* NiCo2RuSi8 (#65): DFT (PBEsol) volume per atom 13.2 A^3/atom